DFT results

InGaZnO4 in the amorphous phase, O atom (bonded to 1 In, 1 Ga and 1 Zn; 2.93 Å from the defect) at interstitial H (charge -1; as H on metal; nearest metals In at 1.9 Å, In at 2.0 Å, Zn at 3.3 Å, Zn at 3.3 Å and Ga at 3.3 Å); r²SCAN (remark: not checked against measurements; a learned potential made the glass; usually not the lowest form at this charge; without the cell's charged background, about 0.2 eV higher per unit of positive charge; with the core hole its sign may differ); O 1s BE shift (initial state only) vs. mean O BE of the defect-free film: -0.11 eV; initial-state O 1s core-level binding energy shift relative to the same atom in the defect-free structure: -0.15 eV